Task: estimate the DFT-LDA result for MgSiAs2 in Pna2_1.
Answer: electron effective mass m* 0.37 m_0